First-principles data

Crystal, Symmetry, Case, Method, Remark, Result
amorphous InGaZnO4 of low density (5.24 g/cm³), -, "O atom (bonded to 3 In; 3.78 Å from the defect) at interstitial H (charge -1; as H on metal; nearest metals Ga at 1.6 Å, In at 2.7 Å, Ga at 2.7 Å, Ga at 2.9 Å and Zn at 2.9 Å)", LAK on r2SCAN geometries, such values missed their lab check; a learned potential made the glass; usually not the lowest form at this charge, C_Q(¹⁷O) 4.82 MHz
otherwise Cl-covered Ge(001) with a (2×1) reconstruction, -, "reaction Si3H8(g) → Si2H5* + SiH3* (dissociative adsorption) at the two atoms of one dimer (bare Ge and bare Ge), 2.56 nm² surface cell", r2SCAN+rVV10, -, "TS bond distance Si-Ge, shorter of the two bonds formed in the reaction 2.82 Å; distance between Si and Ge at the transition state, the longer of two bonds the reaction forms 3.28 Å; d(Si–Si) at the TS (bond cleaved) 2.62 Å; ν_i(TS), lower bound 49 cm-1"
amorphous indium zinc oxide with an atomic In:Zn ratio of 1:3, -, "O atom (bonded to 4 Zn at 1.97 to 2.09 Å), quenched structure 4, no defects", DFT-r2SCAN, such values missed their lab check; a learned potential made the glass, C_Q(¹⁷O) -2.18 MHz; η (EFG) 0.48
first transition state in the aqueous oxidation of the Si-Si bond of Si(OH)3-SiH3 (a cluster model of silicon) by peracetic acid with HF, -, "3 further explicit waters, etchant at 1 mol/L, its parts already together, multistep oxidation; at this point: Si-O forms and 2 H transfers", B3LYP-D4/C-PCM, -, "d(Si–Si) for the bond to the leaving group 2.348 Å; imaginary frequency magnitude 358 cm-1; r(Si–O, forming) 2.139 Å; entering group–reaction centre–leaving group angle 86 degrees"
Cl-modified W(110) (3.5 Cl nm⁻² added to the bare surface), -, "recoil ejection of Cl from the surface, Cl knocked outward at 0° to the surface normal, no atom higher, 3 Cl-W bonds to the substrate, 0.85 nm² supercell at 0 K", r2SCAN molecular dynamics, not checked against measurements, "estimated residual outward kinetic energy of Cl after escape, for a recoil energy of 4.479 eV 0.13 eV; estimated residual outward kinetic energy of Cl after escape, for a recoil energy of 6.295 eV 1.97 eV"
reaction MoOCl4(g) + 4 SiHCl3(g) + 3 H2(g) → MoSi2(s) + SiCl4(g) + SiCl3OH(g) + 9 HCl(g), -, -, CCSD(T) with measured sublimation enthalpies and rev-vdW-DF2's formation energy of the solid, -, ΔH_rxn(298 K) 0.18 eV
one K atom on free-standing monolayer 1H-MoSe2 with O in place of one Se of the upper face, -, -, r2SCAN+rVV10, this method missed its lab check, "adsorption energy at the most stable site, relative to the isolated atom (positive = bound) 2.23 eV; saddle-point energy for permeation relative to the free atom 5.42 eV; E_f at the lowest-energy site (μ_K = bulk K) -1.31 eV; transition-state energy of through-layer migration, bulk potassium as reference 6.34 eV; energy relative to an adatom on the pristine sheet at its deepest site -0.62 eV; energy at the through-sheet saddle point with respect to an adatom on the defect-free sheet 7.03 eV"
bare (001) surface of C54-TiSi2, -, "surface Ti atom (bonded to 8 Si, and to Cl of the adsorbate; level with the adsorbate-free surface's top heavy atom; one of 2 alike) beside reacted TiCl4 (split into Cl3Ti (on Si and Ti) and Cl (on Ti)), at a coverage of 0.64/nm²", PBEsol ΔSCF on r2SCAN+rVV10 geometries, "its lab check passed, but had no case like this; the thin slab distorts; the surface is metastable, as it has a lower form; other products may be lower", E_B(Ti 2p3/2) − E_B(substrate Ti 2p3/2) 0.66 eV
amorphous Si3N4 with 4.3 NH2 and 4.3 NH per nm², -, "reaction RuO4 → RuO4* (in which the surface's Si-N bond parts) at a full inhibitor layer of octylphosphonic acid (bound by OctPO3H2 + NH2* → PC8H18O3* + NH3; 4.3 per nm²), 1.16 nm² cell", r2SCAN+rVV10, "not checked against measurements; from a constrained structure, not a true saddle; its edge-sharing tetrahedra may be unusually reactive; one patch of a glass that a learned potential made; the slab has a lower form", "transition-state energy relative to the separated reactants 4.82 eV; ΔE‡ (from the adsorbed state) 5.29 eV; shift of the transition-state energy by the inhibitor, inhibited less uninhibited surface, each at its best site 4.42 eV"
the gas-phase ion-pair formation e⁻ + WO2(OH)(OtBu) → WO2(OtBu)⁺ + OH⁻ + e⁻, -, -, PBE0-D3(BJ)//ωB97X-D3(BJ), not checked against measurements, thermodynamic threshold energy at 0 K 11.86 eV
N DB with two Si back bonds near the Si3N4/(001) Si interface, -, "0.1 Å into the amorphous Si3N4 from interface 1, total charge +1, reaction: N-H → bare N + H in a nearby bond", r2SCAN + harmonic transition-state theory, "one path at one site in one model; a carrier stays in the bands, so the reacting atoms have another charge; only H's modes are counted; no tunnelling; not checked against measurements", "k_H/k_D for the forward reaction at 125 °C 4.7; k_H/k_D for the forward reaction at 400 °C 2.6; k_r,H/k_r,D at 125 °C 2.0; k_r,H/k_r,D at 400 °C 1.7"
gaseous SnBrI, -, name: bromoiodotin, ωB97X-D3(BJ), -, internuclear separation R(Sn–Br) 2.493 Å; internuclear separation R(Sn–I) 2.668 Å; θ_Br-Sn-I 98 degrees
amorphous phase of AlN, -, "one Ar atom, at the migration bottleneck of one model cell, inside a ring containing 6 Al and 6 N, centre 1.91 Å from the nearest atom of the guest-free glass, minimum guest–host distance 2.25 Å (Ar–Al)", r2SCAN+rVV10, a learned potential made the glass; bonds of the glass change; a lower path may be missing, "length of the jump through the saddle point 4.8 Å; largest shift in position of a glass atom from before to after the hop 0.4 Å; hopping barrier for that one jump from its shallower minimum, using coarser settings 0.66 eV; hopping barrier for that one jump from its deeper minimum, using coarser settings 3.20 eV"
N(CH3)2 adlayer on the Si-terminated HfSi(210) surface (b < c < a), -, surface cell area 1.07 nm², r2SCAN+rVV10//rev-vdW-DF2, not checked against measurements, "average formation energy per adsorbate at a coverage of 0.9 nm⁻², relative to gas-phase CH4, NH3 and H2 1.24 eV; average formation energy per adsorbate at a coverage of 1.9 nm⁻², relative to gas-phase CH4, NH3 and H2 1.21 eV; average formation energy per adsorbate at a coverage of 2.8 nm⁻², relative to gas-phase CH4, NH3 and H2 1.23 eV; average formation energy per adsorbate at a coverage of 3.7 nm⁻², relative to gas-phase CH4, NH3 and H2 1.24 eV; average formation energy per adsorbate at a coverage of 4.7 nm⁻², relative to gas-phase CH4, NH3 and H2 1.31 eV; average formation energy per adsorbate at a coverage of 5.6 nm⁻², relative to gas-phase CH4, NH3 and H2 1.62 eV"
Ta adatom on free-standing 1H-WSe2 monolayer with a W monovacancy, -, "adsorption minimum, atom coming from beneath the sheet", r2SCAN+rVV10, this method missed its lab check, "vertical displacement from the sheet midplane, upward positive 0.00 Å"
freestanding 2H-phase WSe2 monolayer with one Se atom replaced by Cl under 2% in-plane biaxial tension, -, -, r2SCAN+rVV10 + SOC, depends on the cell's size; a carrier spreads over the cell; such values missed their lab check, (1+/0) thermodynamic transition level above the valence band edge 0.75 eV; (1+/0) thermodynamic transition level below the conduction band edge 0.42 eV; absolute (+1/0) transition level (vacuum level = 0) -4.42 eV
intermetallic PtAl2, Fm-3m, "O_i, energetically preferred site, O with 2 Al and 1 Pt neighbors, H2O as the O source, H2 released", r2SCAN+rVV10 on rescaled r2SCAN geometries, "not checked against measurements; a lower, broken-up form of the interstitial isn't counted", solution energy without ZPE correction 0.72 eV; dissolution energy with r2SCAN zero-point correction 0.50 eV
hexagonal ReB2, P6_3/mmc, -, PBEsol + Boltzmann transport, the same calculation in r2SCAN missed its lab check, "phonon-limited electrical resistivity along a at 295 K 11.7 micro-ohm cm; ρ_ph along the c axis at 295 K 2.73 micro-ohm cm; average electrical resistivity over crystal directions at 295 K, phonon scattering only 5.59 micro-ohm cm"
oxygen vacancy in amorphous In–Ga–Zn–O (In:Ga:Zn = 3:1:2), -, "realization no. 6 of the 168-atom cell, electron chemical potential at the CBM, atomic reference ½O2", DD-PBE0, a learned potential made the glass; not checked against measurements; corrected for the glass's own relaxation; a lower path may be missing, "formation plus migration energy for long-range diffusion, from the lowest-energy site, charge state +2 3.74 eV"
"TiN(111), with a full layer of O in the places of the next N, and H on one O in three", -, "reaction Ru(chd)(CO)3 → Ru(chd)(CO)2* + CO (Ru(chd)(CO)3 = tricarbonyl(1,3-cyclohexadiene)ruthenium), 0.93 nm² cell", r2SCAN+rVV10, -, atoms-in-molecules (AIM) charge of the reacting O atom at the transition state -1.23 e; atoms-in-molecules (AIM) charge of the reacting Ru atom at the transition state 0.70 e; atoms-in-molecules (AIM) charge of the reacting C atom at the transition state 1.19 e
"Al2O3(0001) (α phase, clean surface)", -, "ordered monolayer of the phosphonic acid C4H11O3P (R-PO(OH)2 → RPO3H* + H*, R = butyl, H* on a surface anion)", BEEF-vdW on rev-vdW-DF2 geometries, "this kind of calculation missed its lab check; at one density or more, protons moved, so the layer isn't quite the equation's product; at one density or more, includes a rearrangement of the surface", "surface density that minimises the energy per adsorbed molecule (2.56, 3.41 and 5.11 compared) 2.56 molecules/nm²"
reactant-complex minimum on the gas-phase potential energy surface for HfI4 + Si(OOH)(OSiH3)3 → Hf(OOSi(OSiH3)3)I3 + HI, -, singlet; second reactant: a molecular model of a hydroperoxide; surface modeled: silica, r2SCAN-D4//ωB97X-D3(BJ), not checked against measurements, relative enthalpy ΔH at 298 K (isolated reactants taken as zero) -59.4 kJ/mol
first intermediate in the aqueous cleavage of the Sn-O bond of Sn(OH)3-OSi(OH)3 (a cluster model of a silicate of Sn) by HF with H3O⁺, -, "3 further explicit waters, etchant at 1 mol/L, its parts already together, a path on which the metal first binds the new group; at this point: with the bond whole and a new group other than water on the metal", ωB97M-V/SMD//B3LYP-D4, -, WBI(Sn–O_leaving) 0.57; intrinsic atomic orbital (IAO) charge on the Sn center 2.04 e; IAO partial charge of the leaving oxygen atom -1.04 e; WBI of the newly formed Sn–F bond 0.45
gas-phase dissociative ionization e⁻ + Al(MeCp)Me → AlMe + MeCp⁺ + 2 e⁻, -, -, ωB97M-V//ωB97X-D3(BJ), not checked against measurements; a ground state's spin is unsure, thermodynamic threshold energy at 0 K 9.84 eV
gas-phase DEA reaction CuHCl + e⁻ → CuCl + H⁻, -, -, CCSD(T)//ωB97X-D3(BJ), not checked against measurements, thermodynamic threshold energy at 0 K 0.66 eV
amorphous TiO2 with 4.1 OH per nm², -, "reaction O-H* + Ru(tmm)(CO)3 → O-Ru(CO)3(tmm·H)* (Ru(tmm)(CO)3 = tricarbonyl(trimethylenemethane)ruthenium) at a full inhibitor layer of bis(dimethylamino)dimethylsilane (bound by SiMe2(NMe2)2 + H* → SiC4H12N* + C2H7N; 2.0 per nm²), less one molecule per cell,, 1.46 nm² cell, gas at 10 Pa", transition-state theory on ωB97M-V//r2SCAN+rVV10, "not checked against measurements; one patch of a glass that a learned potential made; the product can fall back, so it assumes a further step that takes 1 s; with estimated vibrations", "log10 of the net rate per site in s⁻¹ at 150 °C, for this reaction in the absence of competing ones -8.5; log10 of the net rate per site in s⁻¹ at 250 °C, for this reaction in the absence of competing ones -7.3; log10 of the net rate per site in s⁻¹ at 350 °C, for this reaction in the absence of competing ones -8.0"
isolated Pt adatom on the bare GaN(10-10) surface, -, -, DFT-PBEsol, the same calculation in r2SCAN+rVV10 missed its lab check on barriers, minimum activation energy for surface diffusion by hopping 0.793 eV; adatom migration barrier for hopping in the second most favourable direction 1.442 eV
the gas-phase dissociative ionization e⁻ + InHF2 → InHF + F⁺ + 2 e⁻, -, -, r2SCAN-D4//ωB97X-D3(BJ), not checked against measurements, thermodynamic threshold energy at 0 K 22.22 eV
dissociation of adsorbed CH2NH2 into adsorbed CHNH2 and adsorbed H on the Ru/Si-terminated (110) surface of CsCl-type RuSi, -, -, rev-vdW-DF2, this method missed its lab check, activation energy from the adsorbed reactant 0.74 eV
adsorbate-free monoclinic HfO2(-111) surface, -, "ordered monolayer of the thiol C12H26S (R-SH → RS* + H*, R = dodecyl, H* on a surface anion), 4.58 molecules/nm², 2 per cell", r2SCAN+rVV10 on rev-vdW-DF2 geometries, "this kind of calculation missed its lab check; such changes were mostly too negative; protons moved, so the layer isn't quite the equation's product", Φ_coated − Φ_uncoated (step in E_vac at zero band bending) -0.67 eV
HF-mediated Si–N bond cleavage in the Si(NH2)F2-NHSiH3 cluster model of SiN_x in water, -, "microsolvated by 3 extra waters, 1 mol/L etchant, associative route, not the most favorable path found", ωB97M-V/SMD//B3LYP-D4, this method missed its lab check; ωB97M-V's Si-N barriers are far below those from measured etch rates, "free energy of activation ΔG_act (25 °C, max. rise from reactants or any prior minimum) 39.3 kJ/mol"
B-Ta2O5, C2/c, "Se_O, site 8f (2 × Ta, mean bond length 1.92 Å)", DFT-HSE06, -, "nearest-neighbour Se–O distance, charge state +6 1.63 Å; Se dopant offset from the lattice site at q = +6 1.48 Å; nearest-neighbour Se–O distance, charge state +4 1.71 Å; Se dopant offset from the lattice site at q = +4 1.35 Å; nearest-neighbour Se–O distance, charge state +2 1.85 Å; Se dopant offset from the lattice site at q = +2 0.85 Å"